Computed values

Task: estimate the rev-vdW-DF2 result for C₂H₄* → CH₂CH* + H* on Mo(321) (remark: not checked against measurements).
Answer: reaction energy (each species adsorbed separately) -0.48 eV